Simulation summary

When a surface Ti atom (bonded to 5 N, and to C of the adsorbate; 0.1 Å below the adsorbate-free surface's top heavy atom; one of 2 alike) beside intact adsorbed BMe3 on pristine TiN(100) (coverage 0.86 per nm²) is calculated with PBEsol ΔSCF on r2SCAN+rVV10 geometries (remark: its lab check passed, but had no case like this), the ΔE_B(Ti 2p3/2) relative to the substrate line is 0.04 eV.